DFT results

| compound | symmetry | system | method | remark | result |
|---|---|---|---|---|---|
| Rh3Cd2Sb | P-3m1 | - | DFT (PBEsol) | - | density of electronic states g(E) within roughly 0.2 eV on either side of the Fermi level 0.658 states/eV per atom |
| Mg3Rh3Ge | R-3m | - | optB86b-vdW | - | density of electronic states g(E) within roughly 0.2 eV on either side of the Fermi level 0.187 states/eV per atom |
| cubic RhZrLiSi | F-43m | - | PET-MAD-S 1.6 (machine-learned potential) | - | polycrystalline P-wave velocity 5.659 km s⁻¹; polycrystalline transverse sound velocity 2.884 km s⁻¹; θ_D from elastic constants 393.0 K |
| tetragonal LaMgGe2 | P4/mmm | - | HSE06 hybrid DFT | without LO-TO splitting | highest optical phonon frequency at Γ 219 cm⁻¹ |
| tetragonal Sn3AlSr | I4mm | - | r2SCAN meta-GGA | - | lowest q = 0 optical phonon frequency ν_opt (minus sign if imaginary) 48.30 cm⁻¹ |
| monoclinic Ge5S4Te | C2/m | - | r2SCAN meta-GGA | - | calculated lowest direct bandgap 0.206 eV |
| orthorhombic ZnMg3Se2Te2 | Amm2 | - | r2SCAN meta-GGA | - | conduction-band effective mass 0.19 m0 |
| cubic Laves phase Co2Ti | - | (110) in-plane biaxial strain of +1% | DFT (PBEsol) | without LO-TO splitting | highest optical phonon frequency at Γ 383 cm⁻¹ |
| Ti3As4 | I-43d | - | DFT (PBEsol) | - | lowest q = 0 optical phonon frequency ν_opt (minus sign if imaginary) 88.74 cm⁻¹ |
| triclinic GaPOSe3 | P1 | - | DFT (PBEsol) | - | conduction-band effective mass 0.92 m0 |
| tetragonal ZrAg2MgSe4 | I-42m | - | DFT (PBEsol) | - | incompressibility 53 GPa |
| orthorhombic SnHfO4 | Cmmm | 9 GPa | PET-MAD-S 1.6 (machine-learned potential) | - | lowest q = 0 optical phonon frequency ν_opt (minus sign if imaginary) 84.75 cm⁻¹; κ_l,avg (300 K) 29.96 W/mK; mean κ_lat of the monoisotopic crystal at room temperature 30.49 W/mK |
| rhombohedral GeSi13 | R3m | - | r2SCAN meta-GGA | - | V/N 20 A^3/atom |
| tetragonal Ga2ZnPd4Sc | P4/mmm | - | HSE06 hybrid DFT | - | incompressibility 143 GPa |
| monoclinic HfNb5 | C2/m | uniaxially strained by -1.5% along [100] | HSE12s+SOC | - | calculated bandgap energy 0.0 eV |
| trigonal GeSnS2Te2 | P3m1 | lattice parameters set to TiSnS2Te2 values | PBEsol+SOC | - | density of electronic states g(E) within roughly 0.2 eV on either side of the Fermi level 0.449 states/eV per atom |
| monoclinic AgZnMgSrSi2 | Cm | - | rev-vdW-DF2 | - | density of electronic states g(E) within roughly 0.4 eV on either side of the Fermi level 0.339 states/eV per atom |
| monoclinic Zn3Mg3S2Se4 | Cm | - | DFT (PBEsol) | - | E_form -1.0 eV/atom |
| tetragonal MgNiY2 | P4/mmm | - | HISS | - | density of electronic states g(E) within roughly 0.2 eV on either side of the Fermi level 0.541 states/eV per atom |
| trigonal Al3BN2P2 | P3m1 | - | HISS | without LO-TO splitting | highest optical phonon frequency at Γ 939 cm⁻¹ |
| tetragonal CoHfGe2 | P4/nmm | (110) in-plane biaxial strain of +4.5% | DFT (PBEsol) | - | density of electronic states g(E) within roughly 0.2 eV on either side of the Fermi level 0.568 states/eV per atom; elastic strain energy 53.36 meV per atom; mean in-plane stress (negative in compression) 11.31 GPa |
| cubic IrW3 | Pm-3n | - | SevenNet-0 (machine-learned potential) | without LO-TO splitting | highest optical phonon frequency at Γ 237 cm⁻¹ |
| AlB2PAs2 | Imm2 | at 10 GPa | HSE06 hybrid DFT | - | calculated bandgap energy 1.1 eV |
| hexagonal Cu3Nb4 | P6/mmm | - | AM05 | - | calculated bandgap energy 0.0 eV |